r2SCAN on r2SCAN+rVV10 geometries gives a substrate-free HfO2 film with a thickness of 6 cation layers, cut parallel to the (001) plane of the polar Pca21 crystal (polar c axis, 1×2 cell, 2 OH⁻ on the P+ face and 2 H⁺ on the P− face, 1 Be_Hf + 1 V_O per 52 Å² cell, Be in the outermost cation layer of the P− face) (remark: the same calculation in r2SCAN+rVV10 missed its lab check; includes a lasting rearrangement of the host; the doped film is only metastable with the dopants in the middle) a segregation energy from the film's middle (negative if favorable) of -2.035 eV per Be.